Measurements on InSe (R3m) find a = 4.015 Å (rhombohedral) and a density of 5.53 g/cm³ (rhombohedral). According to PBE+D3(BJ), γ-InSe has a cell length a of 4.037 angstrom, a unit cell dimension c of 24.91 angstrom, a density ρ of 5.492 g/cc, a mean nearest-neighbour distance of 2.661 angstrom, a shortest Se–neighbor distance in the first coordination shell of 2.660 angstrom and a longest Se bond length in the first coordination shell of 2.661 angstrom.

When unstrained MoN (hexagonal) is measured, the density is 9.18 g/cm³ (theoretical (full) density). When unstrained MoN (hexagonal, P63mc) is measured, a = 5.725, c = 5.608 Å (superstructure cell with doubled axes). At the r2SCAN level, delta-MoN in P6_3mc, hexagonal (-3% strain applied along the [1-100] axis) shows a cell length a of 5.635 angstrom, a unit cell dimension c of 5.670 angstrom, a density ρ of 9.187 g/cc and a mean strain normal to the load axis of 0.765 %.

When HfCo2 (C15 Cu2Mg type, Fd-3m) is measured, a = 6.918 Å. According to PBE, C15 HfCo2 in Fd-3m, cubic (magnetic ordering: ferromagnetic) has a cell length a of 6.867 angstrom, a density ρ of 12.16 g/cc and a mean nearest-neighbour distance of 2.567 angstrom.

At the r2SCAN level, CsLiZnF4 in P4/mmm, tetragonal (under 8 GPa pressure) shows a cell length a of 3.910 angstrom, a unit cell dimension c of 6.389 angstrom, a density ρ of 4.780 g/cc, a mean nearest-neighbour distance of 2.092 angstrom, a shortest F–neighbor distance in the first coordination shell of 1.910 angstrom and a longest F bond length in the first coordination shell of 1.955 angstrom.